(10-10) 180° domain wall in wurtzite GaN, the zigzag inversion boundary IDB*, at +3% biaxial strain across the polar axis / r2SCAN+rVV10 (remark: not checked against measurements; small changes of the gap are unreliable) / calculated bandgap energy (of a single domain, on the supercell's k-mesh) 1.98 eV / calculated bandgap energy (with the walls, on the supercell's k-mesh) 1.94 eV / VBM energy measured from the VBM of a single domain 0.04 eV / conduction band minimum relative to that of a single domain 0.00 eV
bare TiN(100) surface, reaction Ru(EtCp)2 → C14H17Ru* + H* (by C-H scission, on the surface's metal atoms; Ru(EtCp)2 = bis(ethylcyclopentadienyl)ruthenium) at a full inhibitor layer of 3-hexyne (bound by hexyne → C6H9* + ½ H2; 2.8 per nm²), less one molecule per cell,, 1.78 nm² cell / optB88-vdW//r2SCAN+rVV10 (remark: not checked against measurements) / E(adsorbed products) − E(separated reactants) -0.07 eV
zincblende aluminum antimonide, Zn(Al), charge -1, no free-carrier scattering, 1e20 defects/cm³ / HSE06 (partly with r2SCAN force constants) + T-matrix and Boltzmann transport (remark: the same calculation in r2SCAN missed its lab check on dopants that give free carriers; the defect's scattering is probably a little low) / suppression of the phonon thermal conductivity at 300 K 39 % / thermal resistivity increment ΔW (300 K) 9.4 m K/kW
Pd on Pt's site in free-standing monolayer 1T-PtS2 / HSE / lowest-energy charge state for a mid-gap Fermi level 0.00 e / q_max (stable charge states) 0.00 e / minimum stable defect charge q_min -1 e
a free-standing (111) film of 5 cation layers cut from polar orthorhombic (Pca21) Hf0.5Zr0.5O2, polar axis c, Hf and Zr in alternate planes, with 5 H2O taken up on each face per 45 Å² cell / one-shot HSE06 on r2SCAN+rVV10 orbitals and geometries (remark: not checked against measurements) / parent-crystal ΔE vs. bulk monoclinic (P21/c) 66.1 meV per cation
a-Al₂O₃ (7.2 OH/nm²), bis(tert-butylimido)bis(dimethylamido)molybdenum adsorbed on a full inhibitor layer of ethanol (bound by EtOH + OH* → C2H5O* + H2O; 5.4 per nm²), less one molecule per cell,, 1.11 nm² cell / ωB97M-V//r2SCAN+rVV10 (remark: not checked against measurements; crowded by its periodic images; one patch of a glass that a learned potential made; the slab has a lower form) / ΔE_ads for the molecularly adsorbed state (negative = stable) -1.17 eV
the reaction Rh(C2H4)2(Cp)* → Rh(C2H4)(Cp)* + C2H4* on Rh(111) precovered with 1.3 (Cp) per nm², 1.57 nm² cell / RPBE//rev-vdW-DF2 (remark: any barrier to entering the layer is left out) / apparent activation barrier, referenced to the gas-phase reactant 1.54 eV
AlCpCl2 adsorbed on Al-terminated Al3Ta(110) / RPBE//rev-vdW-DF2 (remark: the same calculation in rev-vdW-DF2 missed its lab check on binding energies) / harmonic ΔG_ads at 200 °C, 10 Pa 0.24 eV / harmonic ΔG_ads at 300 °C, 10 Pa 0.52 eV / harmonic ΔG_ads at 400 °C, 10 Pa 0.79 eV
COH_ads → CO_ads + H_ads on aluminum-terminated theta-phase CuAl₂(001) / harmonic transition-state theory on optB88-vdW//rev-vdW-DF2 (remark: the same calculation in rev-vdW-DF2 missed its lab check on barriers) / log10 of the forward rate constant in s⁻¹ at 200 °C 3.9 / log10 of the forward rate constant in s⁻¹ at 300 °C 5.4 / log10 of the forward rate constant in s⁻¹ at 400 °C 6.4 / log10 of the reverse rate constant in s⁻¹ at 300 °C, per site at unit coverages 2.1
Si(CH₃)₃(OH) adsorbate on Mo(110) / detailed balance with unit sticking on r2SCAN+rVV10//rev-vdW-DF2 (remark: the same calculation in rev-vdW-DF2 missed its lab check on binding energies) / log10(k_d/s⁻¹) for desorption at 200 °C 4.9 / log10(k_d/s⁻¹) for desorption at 300 °C 6.9 / log10(k_d/s⁻¹) for desorption at 400 °C 8.3
hydrogen loss from adsorbed N(CH₃)₂ (N(CH₃)₂* → CH₃NCH₂* + H*) on the Si/Ti-terminated C54-TiSi₂(131) slab with bulk axes a < b < c / rev-vdW-DF2 (remark: not checked against measurements) / ΔE of reaction with adsorbates at infinite separation -0.03 eV
an isolated pair of neutral F and Zn atoms, lowest electronic state found, relative to the separate atoms / scalar-relativistic Hartree-Fock (remark: not checked against measurements) / interaction energy ΔE_int at 0.45 Å 718.7 eV / interaction energy ΔE_int at 0.5 Å 518.6 eV / interaction energy ΔE_int at 0.6 Å 288.5 eV / interaction energy ΔE_int at 0.7 Å 171.2 eV / interaction energy ΔE_int at 0.8 Å 105.3 eV / interaction energy ΔE_int at 0.9 Å 64.30 eV
InGaZnO₄ with an amorphous structure, O atom (bonded to 1 In and 2 Ga; 2.86 Å from the defect) at an O vacancy holding one H (charge -1; as H on metal; the missing O was bonded to 1 In and 2 Ga; nearest metals Ga at 1.5 Å, Zn at 1.6 Å, Zn at 2.3 Å, Ga at 2.5 Å and Ga at 3.0 Å) / r²SCAN (remark: not checked against measurements; a learned potential made the glass; metals trap two of the electrons, and in HSE06 such forms are almost never as stable as charge +1; without the cell's charged background, about 0.2 eV higher per unit of positive charge; with the core hole its sign may differ) / initial-state ΔBE(O 1s) vs. the O mean in the defect-free film 0.40 eV / O 1s BE shift (initial state only, same atom, defective minus pristine) -0.03 eV
amorphous In-Ga-Zn oxide (In:Ga:Zn = 1:4:1), Ga atom (bonded to 5 O; 3.57 Å from the defect) at an O vacancy (charge 0; the missing O was bonded to 3 Ga; nearest metals Ga at 1.6 Å, Ga at 1.7 Å, Ga at 2.4 Å, Ga at 2.8 Å and Ga at 3.2 Å) / LAK on r2SCAN geometries (remark: such values missed their lab check; a learned potential made the glass) / ⁷¹Ga quadrupolar coupling constant C_Q 8.3 MHz
ScSi (scandium monosilicide) (Cmcm, no. 63), Nᵢ / PBEsol + defect scattering theory (remark: not checked against measurements) / orientationally averaged specific residual resistivity (dilute limit) 30.9 μΩ cm per at.%
indium zinc oxide (amorphous, 5 In per 1 Zn), In atom (bonded to 5 O; 3.22 Å from the defect) at interstitial H (charge +1; as a hydroxyl; nearest metals Zn at 2.6 Å, In at 2.7 Å, Zn at 2.8 Å, In at 2.9 Å and In at 3.2 Å) / r²SCAN (remark: such values missed their lab check, which had only other elements; a learned potential made the glass) / ¹¹⁵In quadrupole coupling C_Q (eQV_zz/h) 358 MHz / asymmetry η_Q of the quadrupole coupling tensor 0.23
dissociative electron ionisation of an isolated ZnHCl molecule giving neutral ZnCl, H⁺ and 2 outgoing electrons / CCSD(T)//ωB97X-D3(BJ) (remark: not checked against measurements) / thermochemical onset at 0 K 17.04 eV
bare W(110) surface, (cyclopentadienyl)tris(dimethylamido)hafnium adsorbed on a full inhibitor layer of ethanol (bound by EtOH → C2H5O* + ½ H2; 6.7 per nm²), less one molecule per cell,, 1.48 nm² cell, gas at 10 Pa / transition-state theory on rev-vdW-DF2//r2SCAN+rVV10 (remark: not checked against measurements; its electronic state is in doubt; the reference layer relaxed to a lower form; with estimated vibrations) / log10(equilibrium coverage) of the molecularly adsorbed species at 250 °C, as a fraction of sites and with reactions neglected -9.4
La-doped monoclinic Hf₀.₅Zr₀.₅O₂ (P21/c) with La on 6.25% of cation sites and charge-compensating vacancies on 1.56% of O sites, stress-free, one quasi-random Hf15Zr15La2O63 cell / r2SCAN+rVV10 (remark: not checked against measurements) / one third of the trace of the optical dielectric tensor 4.73
H₂O* + O* → 2 OH* on the Co/Si-terminated CoSi₂(110) surface / harmonic transition-state theory on rev-vdW-DF2 (remark: this method missed its lab check on barriers) / log10 of the forward rate constant in s⁻¹ at 200 °C, per site at unit coverages 11.3 / log10 of the forward rate constant in s⁻¹ at 300 °C, per site at unit coverages 11.3 / log10 of the forward rate constant in s⁻¹ at 400 °C, per site at unit coverages 11.3 / log10 of the reverse rate constant in s⁻¹ at 300 °C, per site at unit coverages 10.0
isolated neutral Ge–Br atom pair, lowest electronic state found, head-on collision, by centre-of-mass energy / scalar-relativistic MP2 (remark: not checked against measurements) / minimum internuclear distance at a collision energy of 1 eV 1.748 Å / minimum internuclear distance at a collision energy of 3 eV 1.679 Å / minimum internuclear distance at a collision energy of 10 eV 1.529 Å / minimum internuclear distance at a collision energy of 30 eV 1.322 Å / minimum internuclear distance at a collision energy of 100 eV 1.049 Å / minimum internuclear distance at a collision energy of 300 eV 0.815 Å
HF₂⁻ attack on SiH₃–OSiH₃ (molecular model of HSQ) in water with cleavage of the Si–O bond, 3 further explicit waters, etchant at 1 mol/L, associative path / PBE0-D3(BJ)/SMD//B3LYP-D4 (remark: this method missed its lab check) / Gibbs free energy of the reactant complex relative to the separated reactants at 25 °C 34.0 kJ/mol / Gibbs energy change at 25 °C on going from the separated reactants to transition state 1 (Si-F formation accompanied by 2 H transfers) 64.8 kJ/mol / ΔG of the adduct intermediate with respect to the separate reactants at 25 °C 34.0 kJ/mol / Gibbs free energy of TS2 (Si–O bond cleavage with 2 H transfers) relative to the separated reactants at 25 °C 42.2 kJ/mol / ΔG of the product complex vs. separated reactants (25 °C) 12.3 kJ/mol
amorphous In-Zn oxide (In:Zn = 1:1), In atom (bonded to 5 O; 3.89 Å from the defect) at an O vacancy (charge 0; the missing O was bonded to 1 In and 3 Zn; nearest metals Zn at 1.4 Å, Zn at 1.8 Å, Zn at 1.9 Å, In at 2.3 Å and Zn at 3.0 Å) / r²SCAN (remark: not checked against measurements; a learned potential made the glass; with the core hole its sign may differ) / initial-state ΔBE(In 1s) vs. the In mean in the defect-free film -0.21 eV / In 1s BE shift (initial state only, same atom, defective minus pristine) 0.13 eV
gallium zinc oxide (amorphous, 1 Ga per 1 Zn), Ga atom (bonded to 4 O at 1.85 to 1.94 Å), defect-free, quenched sample 1 / r²SCAN (remark: such values missed their lab check; a learned potential made the glass) / ⁷¹Ga quadrupolar coupling constant C_Q 20.2 MHz / asymmetry η_Q of the quadrupole coupling tensor 0.58